DFT results

r2SCAN+rVV10 run on a shorted capacitor of tetragonal (P4mm) BaTiO3 (001) on SrO-ended SrRuO3(001) and under SrO-ended SrVO3(001), 17 cation planes thick, ending in TiO2, cubic perovskite SrRuO3 and cubic perovskite SrVO3 strained to fit the film, abrupt single-domain model, polarized away from the top interface, reached by spontaneous reversal from the opposite polarity, planes counted from the interface that the polarization points away from (remark: not checked against measurements) finished: cation–anion polar displacement along the film normal in cation plane 13 = 0.12 Å, cation–anion polar displacement along the film normal in cation plane 14 = 0.11 Å, cation–anion polar displacement along the film normal in cation plane 15 = 0.12 Å, cation–anion polar displacement along the film normal in cation plane 16 = 0.11 Å, cation–anion polar displacement along the film normal in cation plane 17 = 0.09 Å
r2SCAN+rVV10 run on a shorted capacitor of tetragonal (P4mm) PbZr0.5Ti0.5O3 (001) between Pd(001) electrodes, 17 cation planes thick, ending in (Zr,Ti)O2, ordered alloy, fcc Pd strained to fit the film, abrupt single-domain model, planes counted from the interface that the polarization points away from (remark: not checked against measurements) finished: cation–anion polar displacement along the film normal in cation plane 13 = 0.32 Å, cation–anion polar displacement along the film normal in cation plane 14 = 0.42 Å, cation–anion polar displacement along the film normal in cation plane 15 = 0.33 Å, cation–anion polar displacement along the film normal in cation plane 16 = 0.37 Å, cation–anion polar displacement along the film normal in cation plane 17 = 0.36 Å